PBE+D3(BJ) predicts that NbWS2Te2 [No. 6] (remark: doubtful: the cell and its end members may not have kept one structure) has an energy of mixing from WSTe and NbSTe in the R3m structure of 0.828 meV/atom.